Li2HfN2 [R-3m] was studied in r2SCAN, where its calculated Eg^dir equals 2.47 eV.

CsLuO2 [P63/mmc] was studied in HSE06, where its calculated Eg^dir equals 4.41 eV.

Within HSE06, P3H5F10 [P1] is found to have a calculated Eg^dir of 8.77 eV.

Within HSE06, Sr2BiTaO6 [I4/m] is found to have a calculated Eg^dir of 3.72 eV.

TaVBr6 [P-31m] was studied in r2SCAN+rVV10, where its calculated Eg^dir equals 0.33 eV.

Ca2CuZn2Sb3 [P63mc] was studied in HSE06, where its calculated Eg^dir equals 0.21 eV, its theoretical density equals 5.24 g/cm^3 and its energy relative to competing phases equals 84 meV per atom.

Fr2Ac3SbPo4 [R-3m] was studied in r2SCAN+rVV10, where its calculated Eg^dir equals 1.58 eV.

Measurements on AgAsSe2 (rocksalt (B1), Fm-3m) find a band gap of 0.9 eV. AgAsSe2 [Cc] was studied in HSE06, where its calculated Eg^dir equals 1.04 eV.

Within PBE, Rb2LiYH6 [Fm-3m] is found to have a calculated Eg^dir of 2.94 eV.

Ge2SeI2 [R-3m] was studied in HSE06, where its calculated Eg^dir equals 1.45 eV.

Au5S2Br [Imma] was studied in HSE06, where its calculated Eg^dir equals 1.82 eV.

orthorhombic lutetium chromite was studied in HSE06, where its calculated Eg^dir equals 4.53 eV and its theoretical density equals 8.60 g/cm^3.